DFT results

With PBEsol, we obtain for the band of the antisymmetric Si-C stretch of CH3 bonded to Si (mixed with the rock of CH3 bonded to Si; the lower in wavenumber of 2 such; one mode per cell) at the reacting site after the step N-H* + SiMe2(NMe2)2 → N-SiMe2(NMe2)* + HNMe2 on β-Si3N4(0001) with surface densities of 6.0 nm⁻² for NH2 and 6.0 nm⁻² for NH (supercell cross-section 1.5 nm²) (remark: not checked against measurements; the product may have lower forms; rough, from few k-points) an absolute IR intensity A per cell (E ∥ surface, both directions summed) of 2.3 km/mol. With PBEsol, we obtain for the band of the antisymmetric Hf-O stretch of O bonded to C and Hf (one mode per cell) at the reacting site after the step O-Hf(OMe)3* → O-HfH(OMe)2* + H2C=O (earlier: Hf(OMe)4 monomer binds at O-H and loses OMe as MeOH) on α-cristobalite SiO2(101) with 4.9 single silanols per nm² (1.6 nm² cell) (remark: not checked against measurements; another conformer than in r2SCAN+rVV10; the product may have lower forms; less sure, as it couples to atoms that were held) an infrared intensity per cell for polarization perpendicular to the surface of 0.3 km/mol. With rev-vdW-DF2, we obtain for the band of the symmetric Ge-H stretch of GeH3 bonded to Ge (one mode per cell) at the reacting site after the step GeH4(g) → GeH3* + H* (at two bonded surface atoms (bare Ge and bare Ge)) on otherwise hydrogen-covered silicon (110) face (supercell cross-section 1.3 nm²) (remark: not checked against measurements; the product may have lower forms) an infrared intensity per cell for polarization perpendicular to the surface of 44 km/mol. Calculations on the band of the bend of OH bonded to two Al (the 2nd highest in wavenumber of 4 such; one mode per cell) at the reacting site after the step O-H* + HfCl4 → O-HfCl3* + HCl on amorphous Al2O3 with 7.2 OH per nm² (1.1 nm² cell) with rev-vdW-DF2 (remark: not checked against measurements; one small patch, and a learned potential made the glass; other bonds also changed, which the equation doesn't show; the product may have lower forms) yield an infrared intensity per cell for polarization perpendicular to the surface of 25 km/mol.